ZrSSe (P-3m1, trigonal), at 2 GPa | rev-vdW-DF2 | VRH shear modulus G 31.24 GPa | E_VRH 77.33 GPa | single-crystal elastic constant C11 127.1 GPa | single-crystal elastic constant C12 27.54 GPa | single-crystal elastic constant C13 20.22 GPa | single-crystal elastic constant C33 70.91 GPa